Computed values

compound  symmetry  case  method  remark  γ_surf [J m-2]
TaGeC2 (10-10)  P6_3mc, #186  14.1 Å thin film  GGA-PBE  doubtful: it includes the strain energy of another functional's geometry  1.63
AlBi2TiO6 (11-20)  R-3, #148  5.5 Å thin film  MACE-MPA-0 (machine-learned potential)  -  0.33
ZrHfO4 (0 1 0)  Pc, #7  15.7 Å thin film  LDA  doubtful: it includes the strain energy of another functional's geometry  1.79
SnGaMn (1 0 0)  P4/nmm, #129  8.1 Å thin film  LDA  -  1.33